Computed values

According to DD-PBE0, N on O's site in amorphous InGaZnO4 (cooled at 270 K/ps) (mean over sites) (remark: a learned potential made the glass; not checked against measurements, and a related check on crystals missed; a single hole may be bound too weakly) has an effective two-electron correlation energy (U_eff) of -0.10 eV.